formula; space group; case; functional; remark; result
Be2Zn3S5; R3m; +2.4% uniaxial strain along [0001]; PET-OMAD-S+D3(BJ) (machine-learned potential); -; "strain energy Es 4.457 meV/atom; uniaxial normal stress (compression negative) 3.604 GPa"
Sr2MgTe3; P-3m1, trigonal; -; r²SCAN; -; "harmonic mean of the directional hole effective masses 0.366 mₑ; G_Hill 21.31 GPa; Hill-averaged Young's modulus 54.11 GPa; elastic stiffness coefficient c11 62.70 GPa; elastic stiffness coefficient c12 26.98 GPa"
ZrPt2Se6; C2/m, monoclinic; -2.4% biaxial strain in the (001) plane; r2SCAN+D3(BJ); doubtful; CBM effective mass 0.44 mₑ
AmO2; P4_2/mnm, tetragonal; -; r²SCAN; doubtful; "average DOS within approximately ±0.2 eV of the Fermi level 0.439 states/eV per atom; spin polarization near EF 100 %"
Zr2CrWTa4C8; P-1, triclinic; +1.5% biaxial strain in the (001) plane; r²SCAN; -; "average DOS within approximately ±0.4 eV of the Fermi level 0.308 states/eV per atom; spin polarization near EF -0.29 %; largest atomic spin magnetic moment 2.446 μB; strain energy Es 9.697 meV/atom; mean in-plane stress (negative in compression) 8.973 GPa"
chalcopyrite CuBSe2; I-42d; -; DFT-LDA; -; volume per atom 16.1 Å³ per atom
TiNiPt2AlGa; Pmm2; Pmm2 order with 100% unlike pairs; optPBE-vdW; doubtful: it includes the strain energy of another functional's geometry; ΔHf -0.65 eV/atom
Ba3SrV2O8; Amm2, orthorhombic; -; v2-sregTM; -; "average DOS within approximately ±0.4 eV of the Fermi level 0.293 states/eV per atom; spin polarization near EF 91.89 %; largest atomic spin magnetic moment 0.967 μB"
MnV2B4; Immm; on the lattice of MnFe2B4; DFT-LDA; -; "average DOS within approximately ±0.2 eV of the Fermi level 0.424 states/eV per atom; spin polarization near EF 1.66 %; largest atomic spin magnetic moment 1.016 μB; MAE per atom (> 0 for easy axis) 0.006 meV/atom; magneto-crystalline anisotropy energy (MAE) per volume (positive values favour an easy axis) 0.132 MJ/m³; atomic orbital magnetic moment (most magnetic element) -0.015 μB"
AlB6As7; R3, rhombohedral; -; SOGGA; -; bulk modulus K 128 GPa
Ta2Mo4C3; Cm, monoclinic; -; N12; doubtful: it includes the strain energy of another functional's geometry; energy measured from that of the C2/m ordering with an unlike-pair fraction of 50% -4.988 meV/atom
NbCu2Co; P4/mmm, tetragonal; -; r²SCAN; without LO-TO splitting; maximum zone-center phonon frequency (no LO-TO splitting) 247 1/cm
CaCu4In2Sn; R-3m, rhombohedral; on the lattice of CaPd4In2Sn; HSE03; -; average DOS within approximately ±0.2 eV of the Fermi level 0.358 states/eV per atom
ScTe; P6_3/mmc, hexagonal; +1.5% biaxial strain in the (10-10) plane, other dimensions held; optB88-vdW; -; "average DOS within approximately ±0.2 eV of the Fermi level 0.673 states/eV per atom; strain energy Es 5.917 meV/atom; mean in-plane stress (negative in compression) 2.187 GPa"
Al4B2N4AsP; Cm, monoclinic; -; r2SCAN+D3(BJ)-ATM; -; volume per atom 11.3 Å³ per atom
WPb3S4Se4; R3m; -; SevenNet-l3i5 (machine-learned potential); "doubtful: it relaxed to a cell whose proportions differ from the given one's by over 8%; without LO-TO splitting"; maximum zone-center phonon frequency (no LO-TO splitting) 344 1/cm
cubic perovskite BaSiO3; -; -; GGA-PBEsol; doubtful: two programs disagree under PBEsol; frequency of the lowest Γ-point optical mode (negative values denote imaginary frequencies) 158.8 1/cm
Sc4ZrNi5; P4/mmm, tetragonal; +1.5% shear strain between [001] and [100]; r²SCAN; -; "average DOS within approximately ±0.2 eV of the Fermi level 0.749 states/eV per atom; strain energy Es 0.580 meV/atom; τ 0.769 GPa"
Au4AlGa3O8; P1, triclinic; -; MACE-MPA-0 (machine-learned potential); doubtful: it relaxed to a cell whose proportions differ from the given one's by over 8%; ΔHf -1.24 eV/atom
Li2Ga2SiS6; Cc, monoclinic; -; DFT-LDA; -; harmonic mean of the directional hole effective masses 0.901 mₑ
Pb3SnO; Pm-3m, cubic; -; MACE-MPA-0 (machine-learned potential); -; "G_Hill 17.32 GPa; Hill-averaged Young's modulus 47.68 GPa; elastic stiffness coefficient c11 98.33 GPa; elastic stiffness coefficient c12 47.21 GPa; elastic stiffness coefficient c44 13.29 GPa; polycrystalline Poisson's ratio ν (Hill average) 0.376"
GdNi4In; F-43m, cubic; on the lattice of UNi4In; MGGAC; -; "average DOS within approximately ±0.2 eV of the Fermi level 0.630 states/eV per atom; spin polarization near EF 21.81 %; largest atomic spin magnetic moment 6.898 μB"
Hf2W2C3; C2/m, monoclinic; -; vdW-DF3-opt1; -; average DOS within approximately ±0.2 eV of the Fermi level 0.410 states/eV per atom
Nb4Ir3Pt; P2/m, monoclinic; -; SG4; -; ΔHf -0.58 eV/atom